First-principles data

When scheelite-type lead tungstate(001) (film 11.9 angstroms in thickness) is calculated with rev-vdW-DF2, the electron affinity (EA) is 4.29 eV. When a sheet of HfS₄Sn in P2/m, #10 (1 ML) is calculated with HSE06, the calculated E_g^dir is 1.928 eV. We ran vdW-DF-C09 on Ge at the Al position (Ge_Al) in AlIn₂N₃ in P3m1, #156 (substitution level 1/4) and found that its calculated highest occupied to lowest unoccupied eigenvalue gap is 0.000 eV. We ran LAK on β-gallium oxide in C2/m, #12 (remark: doubtful: it includes the strain energy of another functional's geometry) and found that its E_form is -2.20 eV atom⁻¹. In the lab, it shows a formation enthalpy of -1089.1 kJ/mol (β, monoclinic).